Calculations on Cd2Ta2O7 (Fd-3m) (-1.5% biaxial strain in the (001) plane) with DFT-PBEsol yield a theoretical band gap Eg of 1.97 eV. Experimentally, unstrained Cd2Ta2O7 (Fd-3m) has a band gap of 3.35 eV. With DFT-PBE, we obtain for trigonal Ge2SiC (P3m1, #156) (at 16 gigapascals) a volume of 15.7 A^3/atom. With DFT-PBEsol, we obtain for an ultrathin sheet of TaSnSe4 (uniaxially strained by -3% along a shortest lattice vector) a resulting in-plane strain in the transverse direction of 1.280 %. Calculations on tetragonal Li4CaSe2I2 (P4/mmm, #123) with DFT-PBEsol yield a volume of 26.1 A^3/atom. With DFT-PBEsol, we obtain for orthorhombic Mn2Fe2N (Pmma, #51) (+1.5% axial strain in the [010] direction) (remark: doubtful) a theoretical band gap Eg of 0.00 eV. Calculations on Sc2Ge2Te5 (P-3m1) with DFT (LDA) yield an electron effective mass of 0.49 mₑ. With DFT-PBEsol, we obtain for tetragonal HfNbO4 (P-4m2, #115) an E_form of -2.97 eV per atom. With PET-OMAD-S (machine-learned potential), we obtain for Sn3Si2C3 (Amm2) (at 6 GPa) a volume of 16.5 A^3/atom. Calculations on cubic sodium selenoantimonate with GW (G0W0@PBEsol) yield a theoretical lowest direct bandgap of 2.071 eV. Calculations on Ga2AlSb3 (Imm2) (at 4.5 GPa) with DFT (LDA) yield a theoretical lowest direct bandgap of 0.591 eV. Calculations on tetragonal Li2TaAsO6 (P4/m, #83) (at the lattice parameters of Li2TaNbO6) with MS2 yield an electron effective mass of 0.30 mₑ. With DFT-PBEsol, we obtain for monoclinic aluminum niobate (P2_1/c, #14) (at 9 gigapascals) a volume of 9.1 A^3/atom. Calculations on C5Si7 (Cm) with RPBE (remark: doubtful: it includes the strain energy of another functional's geometry) yield an E_form of 0.48 eV per atom. With DFT-PBE, we obtain for hexagonal TmLa2Mn9Ga6 (P6/mmm, #191) an E_form of -0.16 eV per atom. With DFT-PBE, we obtain for TiSiC2 (P63mc) an electron effective mass of 0.69 mₑ. Calculations on rocksalt vanadium monoxide with DFT (LDA) yield an electronic DOS in a window of about ±0.4 eV centered on the Fermi energy of 0.821 states/eV per atom and a largest local magnetic moment (spin contribution) of 1.399 μB.